Computed values

Compound & Symmetry & Theory & Result \\
\hline
Hf$_{3}$NbN$_{3}$ & R3m & hybrid DFT (HSE06) & electronic DOS in a window of about ±0.2 eV centered on the Fermi energy 0.253 states/eV per atom \\
InAl4BSb6 & P3m1 & SevenNet-0 (machine-learned potential) & Voigt–Reuss–Hill shear modulus 12.09 GPa; Hill-averaged Young's modulus 33.46 GPa; c$_{11}$ 66.84 GPa; c$_{12}$ 36.18 GPa; c$_{13}$ 37.20 GPa; c$_{33}$ 78.78 GPa \\